Computed values

crystal & space group & case & experiment & functional & remark & result \\
\hline
NaLiGa8 & C2/m & (010) surface, 6.3 Å film & - & AM05 & doubtful & mean density of states in a window of roughly ±0.2 eV centred on E$_{F}$ 0.370 states/eV per atom \\
Sn$_{2}$CGe(11$\bar{2}$0) slab & P3m1 & 7.9 Å slab & - & SCAN & - & CBM depth below vacuum 4.19 eV \\
HfTaTe4 & P-3m1 & neutral Hf vacancy, 24-atom cell, from the pure elements & - & DFT-LDA & doubtful: it includes the strain energy of another functional's geometry & defect formation energy 4.25 eV \\
In$_{4}$Ga$_{2}$As$_{3}$Sb$_{3}$ & C2 & - & - & PET-MAD-S 1.6 (machine-learned potential) & - & speed of sound (shear waves, polycrystal) 2.167 km s⁻¹; elastic-constant Debye temperature T$_{D}$ 232.7 K \\
LuF$_{3}$(10$\bar{1}$0) slab & P$\bar{3}$m1 & 6.7 Å slab & - & HSE06@PBE & - & theoretical band gap E$_{g}$ 9.54 eV \\
SiC2 & P-3m1 & (11-20) surface, 7.3 Å film & - & non-SCC DFTB (tight binding) & - & surface formation energy 1.99 J/m^2 \\
PbSnS$_{2}$(010) slab & Amm2 & 4.1 Å slab & - & HSE06@PBE & doubtful & theoretical minimum direct band gap 2.069 eV \\
PtCoO2 & R-3m & (11-20) surface, 7.0 Å film & - & GGA-PBEsol & - & mean density of states in a window of roughly ±0.2 eV centred on E$_{F}$ 0.552 states/eV per atom \\
InGaAl₂Sb₄ & #8 & (010) face, t_film = 6.6 Å & - & r2SCAN meta-GGA & - & theoretical minimum direct band gap 0.427 eV \\
TiTaCN(11$\bar{2}$0) slab & R3m & 6.1 Å slab & - & GGA-PBE & - & mean density of states in a window of roughly ±0.2 eV centred on E$_{F}$ 0.414 states/eV per atom \\
InGa4As5 & I-4 & (100) surface, 18.2 Å film & - & GGA-PBEsol & - & CBM depth below vacuum 4.14 eV \\
AuCuIn8 & C222 & - & - & AM05 & doubtful: it includes the strain energy of another functional's geometry & ΔE$_{f}$ -0.01 eV per atom \\
Zr$_{4}$Se$_{3}$S$_{5}$ & P1 & - & - & r²SCAN+D3(BJ) & - & ΔE$_{f}$ -1.70 eV per atom \\
Pt2CoNiCu4Al8 & Fmm2 & - & - & WC & doubtful: it includes the strain energy of another functional's geometry & formation energy referenced to the Pmm2 phases of PtNiCu$_{2}$Al$_{4}$ and PtCoCu$_{2}$Al$_{4}$ 0.880 meV/atom \\
9R-ZnS(11$\bar{2}$0) slab & - & 7.5 Å slab & bulk ZnS (sphalerite, F-43m): band gap 3.6 eV & HSE06+D3(BJ) & - & theoretical minimum direct band gap 4.011 eV \\
CsCl-type CsI & Pm-3m & (110) surface, 12.7 Å film & - & RPBE+D3(BJ) & doubtful: it includes the strain energy of another functional's geometry & surface formation energy 0.45 J/m^2 \\